Calculated properties

MnRu2As(110) surface (Fm-3m, No. 225), 8.4 Å thin film
functional: LDA
net spin moment: 0.8 μB per atom

Mg2ScPd2 (P-3m1), (11-20) surface, 9.0 Å film
functional: r2SCAN+SOC
electron work function: 3.7 eV

NiCu3(100) surface (I4/mmm, No. 139), 7.1 Å thin film
functional: r2SCAN+rVV10
remark: doubtful: it includes the strain energy of another functional's geometry
surface energy: 2.3 J m⁻²

Sc2SbSe (R-3m), (10-10) surface, 10.2 Å film
functional: HSE
DOS within ~0.2 eV of EF: 0.460 states/eV per atom

V5Mo4 (I4/mmm, No. 139), neutral interstitial N atom, 27-site supercell, μ_Mo at the Mo-rich limit
functional: HSE
remark: doubtful: it includes the strain energy of another functional's geometry
E_f: -2.7 eV

strontium metaniobate (P-31m, No. 162)
functional: GGA-PBEsol
me*: 1.49 m_e

Mg2InBi (Pmmn), Cd substituting for In, 1 in 8
functional: r²SCAN
remark: doubtful: the k-mesh, or the interpolation on it, may be too coarse
relative change in mean atomic volume: -0.285 %

CaFe2Si2 (I4/mmm)
functional: GGA-PBEsol
DOS within ~0.4 eV of EF: 0.879 states/eV per atom
spin polarization near the Fermi level: -38.95 %
largest single-site spin moment (m_max): 0.743 Bohr magnetons

AgCu2I4 (P-42m), neutral I vacancy, 28-atom cell
functional: GGA-PBEsol
DOS within ~0.4 eV of EF: 0.635 states/eV per atom

Nb4GaGe(101) surface (P4/mcc, No. 124), 4.0 Å thin film
functional: GGA-PBEsol
DOS within ~0.2 eV of EF: 1.001 states/eV per atom

CsCoF3 (P63/mmc), (11-20) surface, 6.2 Å film
functional: r2SCAN+SOC
net spin moment: 0.6 μB per atom

Pt7Ni5 (P2/m, No. 10), neutral Ni vacancy (next to 6 Ni and 6 Pt), 24-site supercell, μ_Pt at the Pt-rich limit
functional: HSE
remark: doubtful: it includes the strain energy of another functional's geometry
E_f: 1.2 eV

Ni2CuSn (Pmmm, No. 47)
functional: MS1
remark: doubtful: it includes the strain energy of another functional's geometry
ΔEf: -0.1 eV per atom

IrPdSi2(010) surface (Pmc21, No. 26), 18.2 Å thin film
functional: r2SCAN+SOC
DOS within ~0.2 eV of EF: 0.201 states/eV per atom

ZrNbSn2Se8 (Pm, No. 6)
functional: HSE06+D3(BJ)
computed band gap: 0.0 eV

SrCu2Se2(11-20) surface (P-3m1, No. 164), 8.2 Å thin film
functional: WC
electron affinity (EA): 3.0 eV

Zr6CoIn2 (P-62m)
functional: PET-OMat-S (machine-learned potential)
Hill-averaged shear modulus GH: 40.44 GPa
Hill-averaged Young's modulus: 105.8 GPa
C11: 142.2 GPa
C12: 68.19 GPa
C13: 68.56 GPa
C33: 130.6 GPa

Cu3AsS4 (P-43m), W substituting for As, 1 in 4
functional: GGA-PBEsol
substitutional energy: -0.9 eV

TiBi2(100) surface (Fddd, No. 70), 5.7 Å thin film
functional: HSE
computed band gap: 0.0 eV

MgLa2Sn9 (P4/mmm, No. 123), neutral Sn vacancy (site 3 of 4), relative to the pure elements, supercell of 24 atoms
functional: GGA-PBEsol
remark: doubtful
E_f: 1.4 eV

Fr5CuO2Po (P4/mmm, No. 123), substitutional Cl impurity at the Po site, 1 out of 4
functional: HSE
computed width of the largest electronic gap close to EF: 0.938 eV
net spin magnetisation per cell: 1 Bohr magnetons
largest single-site spin moment (m_max): 0.052 Bohr magnetons

InGa6As7 (Cm, No. 8), neutral Ga vacancy (site 5 of 6), periodic cell with 42 atoms
functional: PBEsol+D3(BJ)
remark: doubtful: the moment doesn't fit the electron count, so bands are partly filled on this k-mesh
net spin magnetisation per cell: 0.730 Bohr magnetons
largest single-site spin moment (m_max): 0.191 Bohr magnetons

Sc4Au2CuGa (R-3m)
functional: PET-OMat-S (machine-learned potential)
C44: 32.12 GPa
ν (Hill average): 0.329
polycrystalline longitudinal elastic wave velocity vl: 4.262 km s⁻¹
transverse wave speed cT in a polycrystalline solid: 2.153 km s⁻¹
ΘD (elastic): 269.1 K

Sr6ZnIn (C2/m, No. 12), substitutional K impurity at the Sr site (12-fold site), 1 out of 24
functional: HSE
substitutional energy: 0.4 eV